[r2SCAN meta-GGA] AgHf₂As₄ in P-4m2, no. 115: density ρ = 9.266 g/cm^3, mean NN distance = 2.684 angstrom, lattice constant a = 3.711 angstrom, c = 9.948 angstrom, mean Ag-site bond distance (CN = 4) = 2.647 angstrom
[DFT (PBEsol)] B11 AuTi in P4/nmm, no. 129, +3% (110) biaxial strain: N(E) within ~0.2 eV of EF = 0.538 states/eV per atom, average band velocity magnitude at EF = 4.005 10⁵ m/s, ΔE vs. the undeformed cell = 26.32 meV per atom, avg. in-plane stress (+ = tension) = 8.129 GPa
[PET-OMat-S (machine-learned potential)] A15 AuNb₃: polycrystalline longitudinal elastic wave velocity vl = 4.360 km/s, transverse elastic wave velocity in the polycrystal = 1.648 km/s, Debye temperature (elastic) = 212.4 K; vs measured: Debye temperature = 280 K (A15, calorimetric)
[GFN1-xTB (tight binding)] Sn₃GeSi₂ in C222₁, no. 20: Hill-averaged shear modulus GH = 20.45 GPa, aggregate Young's modulus Y (VRH) = 54.89 GPa, highest Γ-point phonon frequency of the simulation cell = 347.0 cm^-1, E − E(I-4m2 ordering) = -11.44 meV per atom, ν (Hill average) = 0.342, hardness (Vickers, empirical estimate) = 3.087 GPa
[PET-OMat-S (machine-learned potential)] Co4Cu5Ni in P2/m: volume per atom = 11.4 Å³/atom
[r2SCAN meta-GGA] Bi₃ScSe₂Te₄ in Imm2, no. 44: density ρ = 7.171 g/cm^3, mean NN distance = 2.949 angstrom, lattice constant a = 4.056 angstrom, unit cell dimension b = 6.087 angstrom, c = 25.14 angstrom, mean Sc-site bond distance (CN = 6) = 2.898 angstrom
[DFT (PBEsol)] Cd₂SnCaO₄ in P1, no. 1: calculated band gap = 1.57 eV
[MACE-MPA-0 (machine-learned potential)] Mn₆PdFe₂ in C2/m, no. 12, +1.6% (001) biaxial strain (remark: not the ground state): ΔE vs. the undeformed cell = 3.560 meV per atom, avg. in-plane stress (+ = tension) = 2.733 GPa
[DFT (PBEsol)] Co2PtNi in Amm2: formation enthalpy = -0.07 eV per atom
[DFT (PBEsol)] GaNi₂S₃ in Cm, no. 8: volume per atom = 16.1 Å³/atom
[r2SCAN meta-GGA] A15 PdV₃, uniaxially strained by +1% along [111]: N(E) within ~0.2 eV of EF = 1.502 states/eV per atom, ΔE vs. the undeformed cell = 0.782 meV per atom, uniaxial stress (tension positive) = 1.865 GPa
[TASK] C₂₂H₁₄N₂ in P2₁/c, no. 14 (remark: doubtful): mh* (harmonic average over directions) = 3.235 mₑ